Computed values

| Formula | Space group | System | Theory | Work function [eV] |
|---|---|---|---|---|
| C1 Sb1 Ti2 | R3̄m | (112̄0) surface plane, film 9.6 angstroms in thickness | r2SCAN+rVV10 | 4.1 |